HSE06 on r2SCAN geometries run on amorphous In-Ga-Zn-O (In:Ga:Zn = 2:3:1), O vacancy (charge +1; the missing O was bonded to 1 In and 2 Ga; nearest metals Ga at 1.8 Å, In at 2.1 Å, Ga at 2.6 Å, Ga at 3.4 Å and Ga at 3.7 Å) (remark: not checked against measurements; a learned potential made the glass; this form is never the stable one in HSE06) finished: overall ESR hyperfine broadening from In, Ga and H nuclei (standard deviation σ) = 176.8 mT, standard deviation σ of the entire In, Ga and H hyperfine pattern in ESR after removing the nucleus with the largest contribution = 37.9 mT, unpaired-spin participation ratio relative to the cell size (about 170 atoms) = 0.048